Ca2VO3 (Immm), neutral vacant O site (Va_{O}) (site 1 of 2), 36-atom simulation cell, with respect to the elemental phases
functional: r²SCAN
E_f: 6.45 eV

In4NPAs2 (Pm), Sb-on-P substitution (SbP), 1/4 substitution
functional: GGA-PBEsol
ΔE_sub: 0.84 eV

AuCuGe4P4 (P2/c)
functional: PET-OMAD-S (machine-learned potential)
formation energy: 0.11 eV per atom

HfSnPt2S8 (P1), neutral S-on-Pt antisite (site 2 of 2), 24-atom cell, from the pure elements
functional: r2SCAN+D3(BJ)
E_f: 2.98 eV